Within r2SCAN, a metal with a share of the trapped electrons at an O vacancy holding one H (charge -1; with two electrons trapped on metals) in a-InGaZnO₄ cooled at a rate of 3 × 10¹² K/s (remark: such values missed their lab check, which had only other elements; a learned potential made the glass; some sites may ionize in a larger cell; some sites include a lasting rearrangement of the glass; most sites are probably less stable than at charge +1) is found to have an average magnitude of C_Q = e²qQ/h for ¹¹⁵In over the 6 sites with In–O coordination number 5 of 197 MHz.